Computed values

crystal, case, method, remark, "shift of the onset of the O K-edge absorption (relative to the same atom without the defect, mean over the 8 sites where it's bonded to 1 In, 1 Ga and 1 Zn) [eV]", O K-edge XAS onset shift vs. the same atom without the defect (mean of the 4 sites with 1 In and 1 Zn nearest neighbors) [eV], O K-edge XAS onset shift vs. the same atom without the defect (mean of the 11 sites with 1 In and 2 Zn nearest neighbors) [eV], "⟨ΔE_centroid⟩ (O K-edge XAS, same atom with defect minus without, mean over 61 sites) [eV]", "lowest value over 61 sites of the oxygen K-edge X-ray absorption centroid shift, referenced to the same atom without the defect [eV]", "highest value over 61 sites of the oxygen K-edge X-ray absorption centroid shift, referenced to the same atom without the defect [eV]"
a-InGaZnO4, hydroxyl's O at interstitial H (charge +1), LAK with a full core hole on r2SCAN geometries, such values missed their lab check; a learned potential made the glass; some sites aren't minima in HSE06; some sites include a lasting rearrangement of the glass, 1.99, 1.41, 2.03, 0.90, 0.37, 1.49